Simulation summary

## α-cristobalite SiO2(101) surface with 4.9 NH2/nm², band of the antisymmetric Si-N stretch of NH bonded to two Si (one mode per cell) at the reacting site after the step N-H* + SiMe3(NMe2) → N-SiMe3* + HNMe2, 1.6 nm² cell
DFT-PBEsol results
remark: such values missed their lab check in r2SCAN+rVV10; one of several forms of this termination; the product may have lower forms
band position (harmonic approximation): 948 cm⁻¹

## diamond-cubic Ge (Fd-3m), interstitial H next to interstitial H, at the measured lattice, charge 0, Cs symmetry, local vibrational mode: the 2nd highest of 4, mainly a rattling of the whole H2 molecule
DFT-r2SCAN results
remark: the cell may be too small; less sure, as it changed much in a smaller cell
harmonic wavenumber ν̃: 703 cm⁻¹
harmonic frequency with both H atoms of the defect replaced by D: 500 cm⁻¹

## NH2/H-terminated Si(100)-(2×1) (one of each per dimer, all NH2 on the same side of the dimer row), band of the symmetric N-H stretch of NH2 bonded to Hf and Si (one mode per cell) at the reacting site after the step N-H* + HfCl4 → N-HfCl3* + HCl, 1.2 nm² cell
DFT-PBEsol results
remark: the product may have lower forms
band position (harmonic approximation): 3316 cm⁻¹

## bare monoclinic HfO2(-111), band of the skeletal bend at N bonded to two C and two Hf (mixed with the antisymmetric Hf-N stretch of N bonded to two C and two Hf; skeletal bend at Hf bonded to N and six O; the lower in wavenumber of 2 such; one mode per cell) at the reacting site after the step SiMe3(NMe2) → SiMe3* + NMe2*, 1.3 nm² cell
DFT-PBEsol results
remark: such values missed their lab check in r2SCAN+rVV10; the product may have lower forms; less sure, as it couples to atoms that were held
band position (harmonic approximation): 364 cm⁻¹

## corundum (aluminum oxide), H_i-C_Al complex, charge 0, C3 symmetry, local vibrational mode: the 2nd highest of 4, a bend or wag of H across its bond to C, 2-fold degenerate
PBEsol at r2SCAN's lattice results
harmonic wavenumber ν̃: 1343 cm⁻¹

## OH/H2O-terminated GaN(0001) (3:1 ratio, all surface Ga atoms capped), band of the torsion of OH bonded to Ga (mixed with the Ga-O stretch of OH bonded to Ga; torsion of OH2 bonded to Ga; the highest in wavenumber of 4 such; one mode per cell), 1.0 nm² cell
rev-vdW-DF2 results
remark: the slab has an unscreened polarization field
band position (harmonic approximation): 638 cm⁻¹

## gaseous O3⁺, doublet, much stretched, cation of: ozone
ωB97X-D3(BJ) results
remark: DFT may falsely share the charge between the ion's pieces
harmonic vibrational frequency of mode 1 of 3 (ascending order): 221 cm⁻¹
harmonic vibrational frequency of mode 2 of 3 (ascending order): 348 cm⁻¹
harmonic vibrational frequency of mode 3 of 3 (ascending order): 1812 cm⁻¹

## hafnon (hafnium orthosilicate), Vac_Hf-P_Si complex, charge -1, C1 symmetry, local vibrational mode: the 2nd highest of 2 found about its light atoms, in a phonon gap
RPBE at r2SCAN's lattice results
remark: its lab check passed, but had no case like this; further local modes may be missing; may lie within the host's longitudinal optical band
harmonic wavenumber ν̃: 700 cm⁻¹

## (0001) face of beta-Si3N4 carrying 6.0 NH2 sites and 6.0 NH sites per nm², band of the rock of CH2 bonded to C and Si (mixed with the rock of CH3 bonded to C; the higher in wavenumber of 2 such; one mode per cell) at the reacting site after the step N-H* + Si(nPr)Cl3 → N-Si(nPr)Cl2* + HCl, 1.5 nm² cell
r2SCAN+rVV10 results
remark: such values missed their lab check in r2SCAN+rVV10; the product may have lower forms
band position (harmonic approximation): 813 cm⁻¹

## cubic carbon (C) (Fd-3m, No. 227), H_i center, charge +1, C1 but nearly C2 symmetry, local vibrational mode: the 2nd highest of 2
RPBE at r2SCAN's lattice results
harmonic frequency calculated in the 96-atom host supercell with one k-point: 1904 cm⁻¹

## monoclinic HZO (HfZrO4) (Pc, No. 7), H_i-Vac_O complex, polar orthorhombic phase, Hf and Zr in alternate (001) planes, charge -1, at a 4-fold site of O, C1 symmetry, local vibrational mode: the highest of 2
HSE06 at r2SCAN's lattice results
harmonic wavenumber ν̃: 1588 cm⁻¹

## monoclinic IGZO (InGaZnO4) (P2/m, No. 10), H_i-Vac_Ga complex, Ga and Zn ordered in rows, charge -2, Cs symmetry, local vibrational mode: the highest of 3, mainly a stretch of O-H
DFT-r2SCAN results
harmonic wavenumber ν̃: 3418 cm⁻¹
harmonic vibrational frequency of the deuterated defect (H → D): 2490 cm⁻¹
harmonic vibrational frequency with ¹⁸O substituted for ¹⁶O at an O site 0.98 Å from the defect H atom: 3407 cm⁻¹